At the PBE+D3(BJ) level, a two-dimensional (2D) nanosheet of ordered AlSe0.5S0.5 [P3m1] (1L nanosheet) shows a mean distance to the nearest neighbour of 2.384 Å, a height between the outermost atoms of 4.820 Å and a lattice constant a of 3.638 Å.
At the PBE level, a neutral Hf-on-Sn antisite (site 1 of 2) in HfSn3O8 [Cmmm] (24-atom cell) shows a mean outward shift of the defect site's first shell of neighbours of 0.003 Å and a largest shift of a host atom of 0.013 Å.
At the PBE+D3(BJ) level, a two-dimensional (2D) nanosheet of ordered TaS0.5Se1.5 [Pm] (2-layer-thick film) (remark: doubtful) shows a work function of 5.57 eV.
According to LDA, a V_Sn (q = 0) center in GeSiCSn [P3m1] (36-atom cell, μi = μi(pure element)) has a defect formation energy of 3.52 eV.
According to HSE06@PBE, the (100) surface of Cd2ZnSSe2 [I-4m2] (10.5 Å film) has an electron affinity of 4.04 eV.
At the MACE-MPA-0 (machine-learned potential) level, the (110) facet of indium lithium oxide InLiO [P4/mmm] (slab thickness = 10.7 Å) shows a surface energy of 0.57 J/m².
At the PBE level, a neutral Mo-on-Ta antisite in TaMoN2 [P-6m2] (36-atom cell) shows a density of states within about 0.4 eV of the Fermi level of 0.440 states/eV per atom.
According to PBE, the (001) surface of Fe2Co [Fmmm] (18.1 Å film) has a density of states within about 0.2 eV of the Fermi level of 0.749 states/eV per atom, a spin polarisation near the Fermi level of -50.69 % and a largest spin moment on one atom of 2.702 μB.
According to r2SCAN, a Nb_Ti center (14-fold site) in ordered TiGe0.5Si1.5 [P2/c] (doped with 25% niobium) has a lattice constant a of 4.853 Å, a lattice constant b of 8.352 Å, a lattice constant c of 4.944 Å, a mean distance from the doped site to its 14 nearest neighbours of 2.869 Å and a change in volume per atom of 0.830 %.
At the HSE06@PBE level, a V_Pt (q = 0) center in a sheet of PtS2 (platinum disulfide) (+2% in-plane biaxial strain, 36-atom supercell) shows a calculated widest gap near the Fermi level of 1.454 eV and a calculated gap between filled and empty levels of 1.454 eV.
According to PBE, rutile WO2 [P42/mnm] has an energy of formation of -1.85 eV per atom. Measurements on WO2 (P21/c) find a formation enthalpy of -570 kJ/mol (298 K).
At the PBEsol level, BaCu2PAs(100) [I4mm] (slab thickness = 8.2 Å) shows a surface energy of 0.71 J/m².